Calculated properties

1. a-HfO$_2$ (6.7 F/nm²), band of the Hf-F stretch of F bonded to two Hf (mixed with the skeletal bend at Hf bonded to four F and three O; 2 modes per cell), 1.2 nm² supercell: rev-vdW-DF2 (remark: not checked against measurements; one small patch, and a learned potential made the glass; less sure, as it couples to atoms that were held) infrared intensity (per cell, field normal to the surface) 50 km/mol
2. bare Cu(111), band of the skeletal bend at CH bonded to two C (mixed with the bend of CH bonded to two C and Cu; C-C stretch of CH bonded to two C; the 2nd highest in wavenumber of 5 such; one mode per cell) at the reacting site after the step aniline → NHPh* + H* (aniline dissociates at a bond to H), 0.9 nm² cell: r2SCAN+rVV10 (remark: not checked against measurements; the product may have lower forms) infrared intensity (per cell, field normal to the surface) 1.2 km/mol
3. Ru(0001) (clean), band of the antisymmetric deformation of CH3 bonded to three Ru (the lower in wavenumber of 2 such; one mode per cell) at the reacting site before the step Me* + H* → CH4 (earlier: CH4 dissociates at a bond to H), 1.0 nm² supercell: r2SCAN+rVV10 (remark: not checked against measurements) infrared intensity (per cell, field normal to the surface) 0.1 km/mol
4. clean Si(111)-2×2 with adatoms, band of the Si-B stretch of BH2 bonded to Si (mixed with the motion of the slab's own bonds; one mode per cell) at the reacting site after the step BH3(g) → BH2* + H* (at an adatom and the nearest rest atom (bare Si and bare Si)), 1.5 nm² supercell: PBEsol (remark: not checked against measurements; the product may have lower forms) infrared intensity (per cell, field normal to the surface) 0.2 km/mol
5. α-cristobalite SiO2(101) with 4.9 single silanols per nm², band of the antisymmetric Si-O stretch of O bonded to two Si (one mode per cell) at the reacting site after the step O-H* + Si(nPr)Cl3 → O-Si(nPr)Cl2* + HCl, 1.6 nm² cell: PBEsol (remark: not checked against measurements; the product may have lower forms) infrared intensity (per cell, field normal to the surface) 300 km/mol
6. diamond(111) with one C–H bond at each surface C atom, band of the symmetric Si-C stretch of CH3 bonded to Si (one mode per cell) at the reacting site after the step C-H* + SiMe3(NMe2) → C-SiMe3* + HNMe2, 0.9 nm² supercell: r2SCAN+rVV10 (remark: not checked against measurements; the product may have lower forms) infrared intensity (per cell, field normal to the surface) 7.8 km/mol
7. β-Si3N4(0001) with 6.0 NH2 and 6.0 NH per nm², band of the antisymmetric Si-N stretch of N bonded to Hf and two Si (one mode per cell) at the reacting site after the step N-H* + Hf(OMe)4 → N-Hf(OMe)3* + MeOH, 1.5 nm² cell: PBEsol (remark: not checked against measurements; the product may have lower forms; rough, from few k-points) infrared intensity (per cell, summed over both in-plane directions) 820 km/mol
8. hydroxylated α-Al2O3(0001), with 15.3 bridging OH per nm², band of the Mo-F stretch of F bonded to Mo (one mode per cell) at the reacting site after the step O-MoF5* + H2O → O-MoF4(OH)* + HF (earlier: MoF6 binds at O-H and loses F as HF), 1.4 nm² cell: r2SCAN+rVV10 (remark: not checked against measurements; the product may have lower forms) infrared intensity (per cell, field normal to the surface) 16 km/mol
9. Si0.5Ge0.5(100), with OH on each dimer's Si and H on its Ge, on alternate sides of the row, band of the bend of OH bonded to Si (mixed with the motion of the slab's own bonds; Si-O stretch of OH bonded to Si; 3 modes per cell), 1.2 nm² supercell: PBEsol (remark: not checked against measurements; one random arrangement of the alloy) infrared intensity (per cell, field normal to the surface) 6.6 km/mol
10. fluorinated wurtzite ZnO(10-10), with 11.9 F per nm², band of the antisymmetric Zn-F stretch of F bonded to two Zn (mixed with the skeletal bend at Zn bonded to two F and two O; skeletal bend at Zn bonded to four F and O; the higher in wavenumber of 2 such; 8 modes per cell), 1.3 nm² supercell: PBEsol (remark: not checked against measurements) infrared intensity (per cell, field normal to the surface) 4.8 km/mol